First-principles data

According to r2SCAN+rVV10, B4-type AlN with 8.33% of its cation sites occupied by La, columnar dopant ordering along the c axis (stress-free, Al44La4N48 cell, uniform polarization reversal through the layered hexagonal structure) (remark: not checked against measurements) has a polarization switching barrier of 306.7 meV per formula unit, an energy of the polarization-reversed state with respect to the starting state, for a fixed dopant arrangement of 0.0 meV per formula unit and a half the switched polarization along c of 130.1 μC cm⁻².
According to DFT-r2SCAN, the polar o-phase of HfO₂ (Pca2₁) ((011) film at +3% biaxial strain, uniform polarization reversal with the polar and spacer layers swapping roles) (remark: not checked against measurements) has a polarization switching barrier of 26.0 meV per formula unit and a half the switched polarization along c of 40.3 μC cm⁻².
At the r2SCAN+rVV10 level, (Zn, V)-codoped w-AlN with Zn on 16.7% and V on 8.33% of cation sites (stress-free, one quasi-random Al36Zn8V4N48 cell, uniform polarization reversal through the layered hexagonal structure) (remark: not checked against measurements; a structure wasn't relaxed in its final electronic state; a structure has almost no gap, so the k-mesh may be too coarse) shows a polarization switching barrier of 222.4 meV per formula unit and an energy of the polarization-reversed state with respect to the starting state, for a fixed dopant arrangement of 4.3 meV per formula unit.
According to HSE06 on r2SCAN+rVV10 geometries, polar Pca2₁ HfO₂ with cation-site fractions of 12.5% Sc and 12.5% Nb (stress-free, one quasi-random Hf24Sc4Nb4O64 cell, uniform polarization reversal with the polar and spacer layers swapping roles) (remark: not checked against measurements; may be too low, as this method's own top may lie elsewhere) has a polarization switching barrier of 31.4 meV per formula unit.
According to DFT (LDA), Ge-doped polar orthorhombic (Pca2_1) ZrO₂ with Ge on 6.25% of the cation sites and uncompensated vacancies on 1.56% of the O sites (stress-free, one quasi-random Zr30Ge2O63 cell, uniform polarization reversal with oxygen crossing the cation planes, through Pbcm) (remark: not checked against measurements) has a polarization switching barrier of 127.4 meV per formula unit, an energy of the polarization-reversed state with respect to the starting state, for a fixed dopant arrangement of 4.1 meV per formula unit and a half the switched polarization along c of 71.3 μC cm⁻².
According to DFT (LDA), (Ca, Nb)-codoped w-GaN with Ca on 4.17% and Nb on 2.08% of cation sites (stress-free, one quasi-random Ga45Ca2NbN48 cell, uniform polarization reversal through the layered hexagonal structure) (remark: not checked against measurements) has a polarization switching barrier of 415.2 meV per formula unit, an energy of the polarization-reversed state with respect to the starting state, for a fixed dopant arrangement of 0.8 meV per formula unit and a half the switched polarization along c of 133.2 μC cm⁻².
At the HSE06 on r2SCAN+rVV10 geometries level, wurtzite AlN with Gd on 16.7% of the cation sites ((0001) film at -2% biaxial strain, one quasi-random Al40Gd8N48 cell, lowest unconstrained path found for polarization reversal in 48 formula units) (remark: not checked against measurements) shows a polarization switching barrier of 67.9 meV per formula unit.
According to DFT (LDA), (Ca, Ta)-codoped w-AlN with Ca on 4.17% and Ta on 2.08% of cation sites (stress-free, one quasi-random Al45Ca2TaN48 cell, lowest unconstrained path found for polarization reversal in 48 formula units) (remark: not checked against measurements) has a polarization switching barrier of 88.2 meV per formula unit.
According to DFT-PBEsol, the polar Pca2₁ phase of HfO₂ with 6.25 cat.% Si ((001) film at 0% biaxial strain, one quasi-random Hf30Si2O64 cell, lowest unconstrained path found for polarization reversal in 32 formula units) (remark: not checked against measurements; the path passes a structure below both polar states) has a polarization switching barrier of 11.1 meV per formula unit.
According to DFT-r2SCAN, polar Pca2₁ ZrO₂ with cation-site fractions of 3.12% Sc and 3.12% Nb (stress-free, one quasi-random Zr30ScNbO64 cell, uniform polarization reversal through the tetragonal structure) (remark: not checked against measurements) has a polarization switching barrier of 38.8 meV per formula unit, an energy of the polarization-reversed state with respect to the starting state, for a fixed dopant arrangement of -0.3 meV per formula unit and a half the switched polarization along c of 51.6 μC cm⁻².
According to DFT-r2SCAN, polar orthorhombic (Pca21) Hf0.5Zr0.5O2 with Gd on 6.25% of the cation sites and compensating vacancies on 1.56% of the O sites ((111) film at -1% biaxial strain, one quasi-random Hf15Zr15Gd2O63 cell, uniform polarization reversal through the tetragonal structure) (remark: not checked against measurements; the tetragonal structure is distorted) has a polarization switching barrier of 50.8 meV per formula unit, an energy of the polarization-reversed state with respect to the starting state, for a fixed dopant arrangement of 24.6 meV per formula unit and a half the switched polarization along c of 48.8 μC cm⁻².
According to r2SCAN+rVV10, polar Pca2₁ HfO₂ containing Sr on 3.12% of cation sites together with compensating O-site vacancies on 1.56% of O sites ((111) film at -1% biaxial strain, one quasi-random Hf31SrO63 cell, uniform polarization reversal with the polar and spacer layers swapping roles) (remark: not checked against measurements) has a polarization switching barrier of 77.5 meV per formula unit, an energy of the polarization-reversed state with respect to the starting state, for a fixed dopant arrangement of 28.3 meV per formula unit, a half the switched polarization along c of 51.5 μC cm⁻² and an out-of-plane component of the spontaneous polarization (Ps) of 30.3 μC cm⁻².
According to DFT-r2SCAN, the polar o-phase of Hf₀.₅Zr₀.₅O₂ (Pca2₁) ((001) film at -3% biaxial strain, one quasi-random Hf16Zr16O64 cell, uniform polarization reversal through the tetragonal structure) (remark: not checked against measurements) has a polarization switching barrier of 67.9 meV per formula unit and a half the switched polarization along c of 62.4 μC cm⁻².
According to DFT (LDA), polar orthorhombic (Pca21) HfO2 with Dy on 6.25% of the cation sites and compensating vacancies on 1.56% of the O sites (stress-free, one quasi-random Hf30Dy2O63 cell, uniform polarization reversal with oxygen crossing the cation planes, through Pbcm) (remark: not checked against measurements) has a polarization switching barrier of 160.7 meV per formula unit, an energy of the polarization-reversed state with respect to the starting state, for a fixed dopant arrangement of 2.9 meV per formula unit and a half the switched polarization along c of 66.8 μC cm⁻².
According to r2SCAN+rVV10, polar orthorhombic (Pca21) HfO2 with uncompensated vacancies on 1.56% of the O sites (stress-free, Hf32O63 cell, uniform polarization reversal through the tetragonal structure) (remark: not checked against measurements) has a polarization switching barrier of 83.1 meV per formula unit, an energy of the polarization-reversed state with respect to the starting state, for a fixed dopant arrangement of 0.0 meV per formula unit and a half the switched polarization along c of 54.7 μC cm⁻².
According to HSE06 on r2SCAN+rVV10 geometries, wurtzite AlN with Li on 4.17% of the cation sites and Ti on 8.33% of the cation sites (stress-free, one quasi-random Al42Ti4Li2N48 cell, lowest unconstrained path found for polarization reversal in 48 formula units) (remark: not checked against measurements) has a polarization switching barrier of 66.0 meV per formula unit.
At the DFT-r2SCAN level, Ce-doped HfO₂ in the polar Pca2₁ phase, 12.5% of cation sites, with the dopants aggregated on neighbouring sites (stress-free, Hf28Ce4O64 cell, uniform polarization reversal with the polar and spacer layers swapping roles) (remark: not checked against measurements; another path to the same state is lower) shows a polarization switching barrier of 52.1 meV per formula unit.
According to DFT-PBEsol, the polar Pca2₁ phase of HfO₂ with 6.25 cat.% Ce ((111) film at +3% biaxial strain, one quasi-random Hf30Ce2O64 cell, uniform polarization reversal with the polar and spacer layers swapping roles) (remark: not checked against measurements) has a polarization switching barrier of 40.9 meV per formula unit, an energy of the polarization-reversed state with respect to the starting state, for a fixed dopant arrangement of 0.0 meV per formula unit and a half the switched polarization along c of 42.9 μC cm⁻².
According to r2SCAN+rVV10, polar Pca2₁ HfO₂ with cation-site fractions of 3.12% Lu and 3.12% Nb (stress-free, one quasi-random Hf30LuNbO64 cell, uniform polarization reversal with the polar and spacer layers swapping roles) (remark: not checked against measurements; another path to the same state is lower) has a polarization switching barrier of 88.0 meV per formula unit.
According to r2SCAN+rVV10, polar Pca2₁ Hf₀.₅Zr₀.₅O₂ containing Al on 6.25% of cation sites together with compensating O-site vacancies on 1.56% of O sites ((001) film at +2% biaxial strain, one quasi-random Hf15Zr15Al2O63 cell, uniform polarization reversal with oxygen crossing the cation planes, through Pbcm) (remark: not checked against measurements) has a polarization switching barrier of 168.4 meV per formula unit, an energy of the polarization-reversed state with respect to the starting state, for a fixed dopant arrangement of 9.5 meV per formula unit and a half the switched polarization along c of 76.1 μC cm⁻².
According to DFT (LDA), wurtzite-structure GaN with 16.7% of its cation sites occupied by Y ((0001) film at -2% biaxial strain, one quasi-random Ga40Y8N48 cell, lowest unconstrained path found for polarization reversal in 48 formula units) (remark: not checked against measurements) has a polarization switching barrier of 98.1 meV per formula unit.
At the r2SCAN+rVV10 level, the polar Pca2₁ phase of ZrO₂ with 6.25 cat.% Ce ((001) film at -1% biaxial strain, one quasi-random Zr30Ce2O64 cell, uniform polarization reversal with oxygen crossing the cation planes, through Pbcm) (remark: not checked against measurements) shows a polarization switching barrier of 127.5 meV per formula unit, an energy of the polarization-reversed state with respect to the starting state, for a fixed dopant arrangement of -0.1 meV per formula unit and a half the switched polarization along c of 67.5 μC cm⁻².
At the r2SCAN+rVV10 level, polar orthorhombic (Pca21) Hf0.5Zr0.5O2 with Y on 6.25% of the cation sites and compensating vacancies on 1.56% of the O sites ((111) film at +1% biaxial strain, one quasi-random Hf15Zr15Y2O63 cell, uniform polarization reversal through the tetragonal structure) (remark: not checked against measurements) shows a polarization switching barrier of 43.5 meV per formula unit, an energy of the polarization-reversed state with respect to the starting state, for a fixed dopant arrangement of 14.0 meV per formula unit, a half the switched polarization along c of 46.6 μC cm⁻² and an out-of-plane component of the spontaneous polarization (Ps) of 26.8 μC cm⁻².
At the DFT-r2SCAN level, wurtzite-structure Al₀.₆₇Sc₀.₃₃N with 8.33% of its cation sites occupied by B ((0001) film at -1% biaxial strain, one quasi-random Al28Sc16B4N48 cell, uniform polarization reversal through the layered hexagonal structure) (remark: not checked against measurements) shows a polarization switching barrier of 257.5 meV per formula unit and an energy of the polarization-reversed state with respect to the starting state, for a fixed dopant arrangement of 19.9 meV per formula unit.
At the DFT-r2SCAN level, wurtzite-structure Al₀.₈₃Sc₀.₁₇N with 2.08% of its cation sites occupied by Lu (stress-free, one quasi-random Al39Sc8LuN48 cell, uniform polarization reversal through the layered hexagonal structure) (remark: not checked against measurements) shows a polarization switching barrier of 157.6 meV per formula unit, an energy of the polarization-reversed state with respect to the starting state, for a fixed dopant arrangement of 1.2 meV per formula unit and a half the switched polarization along c of 122.8 μC cm⁻².
According to DFT-PBEsol, ZrO₂ (polar orthorhombic, No. 29) doped with Sc on 3.12% of cation sites and F on 1.56% of anion sites (stress-free, one quasi-random Zr31ScO63F cell, uniform polarization reversal through the tetragonal structure) (remark: not checked against measurements) has a polarization switching barrier of 43.2 meV per formula unit, an energy of the polarization-reversed state with respect to the starting state, for a fixed dopant arrangement of 3.6 meV per formula unit and a half the switched polarization along c of 53.0 μC cm⁻².
At the DFT (LDA) level, O-deficient orthorhombic Pca2_1 HfO₂ with uncompensated vacancies on 4.69% of the O sites (stress-free, Hf32O61 cell, uniform polarization reversal with the polar and spacer layers swapping roles) (remark: not checked against measurements) shows a polarization switching barrier of 74.4 meV per formula unit, an energy of the polarization-reversed state with respect to the starting state, for a fixed dopant arrangement of 17.2 meV per formula unit and a half the switched polarization along c of 58.4 μC cm⁻².
At the DFT-r2SCAN level, HfO₂ (polar orthorhombic, No. 29) doped with La on 12.5% of cation sites and F on 6.25% of anion sites (stress-free, one quasi-random Hf28La4O60F4 cell, uniform polarization reversal with oxygen crossing the cation planes, through Pbcm) (remark: not checked against measurements) shows a polarization switching barrier of 158.1 meV per formula unit, an energy of the polarization-reversed state with respect to the starting state, for a fixed dopant arrangement of 20.9 meV per formula unit and a half the switched polarization along c of 66.2 μC cm⁻².
According to DFT-r2SCAN, wurtzite-structure AlN with 4.17% of its cation sites occupied by Er (stress-free, one quasi-random Al46Er2N48 cell, uniform polarization reversal through the layered hexagonal structure) (remark: not checked against measurements) has a polarization switching barrier of 232.6 meV per formula unit, an energy of the polarization-reversed state with respect to the starting state, for a fixed dopant arrangement of 0.0 meV per formula unit and a half the switched polarization along c of 131.5 μC cm⁻².
At the DFT-PBEsol level, wurtzite GaN with Er on 41.7% of the cation sites (stress-free, one quasi-random Ga28Er20N48 cell, uniform polarization reversal through the layered hexagonal structure) (remark: not checked against measurements) shows a polarization switching barrier of 166.3 meV per formula unit, an energy of the polarization-reversed state with respect to the starting state, for a fixed dopant arrangement of -6.6 meV per formula unit and a half the switched polarization along c of 102.9 μC cm⁻².
At the DFT-PBEsol level, polar Pca2₁ ZrO₂ with cation-site fractions of 12.5% In and 12.5% Nb (stress-free, one quasi-random Zr24In4Nb4O64 cell, uniform polarization reversal with oxygen crossing the cation planes, through Pbcm) (remark: not checked against measurements) shows a polarization switching barrier of 121.9 meV per formula unit, an energy of the polarization-reversed state with respect to the starting state, for a fixed dopant arrangement of 2.6 meV per formula unit and a half the switched polarization along c of 67.4 μC cm⁻².
At the DFT-PBEsol level, polar Pca2₁ HfO₂ containing Ca on 3.12% of cation sites together with compensating O-site vacancies on 1.56% of O sites ((001) film at -1% biaxial strain, one quasi-random Hf31CaO63 cell, uniform polarization reversal through the tetragonal structure) (remark: not checked against measurements) shows a polarization switching barrier of 63.7 meV per formula unit, an energy of the polarization-reversed state with respect to the starting state, for a fixed dopant arrangement of 17.4 meV per formula unit and a half the switched polarization along c of 52.7 μC cm⁻².